First-principles data

With DFT-r2SCAN, we obtain for Lu substituting for In in rock-salt InSe in Fm-3m (1 in 16) an electronic density of states near the Fermi level (within about 0.4 eV) of 0.400 states/eV per atom.

With DFT-PBEsol, we obtain for vanadium gallium carbide (V2GaC) in P63/mmc an electronic density of states near the Fermi level (within about 0.4 eV) of 0.561 states/eV per atom.

Calculations on the Y-Sn-Bi compound Y4SnBi2 in I-42d with HSE12 yield an electronic density of states near the Fermi level (within about 0.4 eV) of 0.777 states/eV per atom.

With DFT-HSE06, we obtain for Sc8FeCu2 in C2/m an electronic density of states near the Fermi level (within about 0.4 eV) of 0.418 states/eV per atom.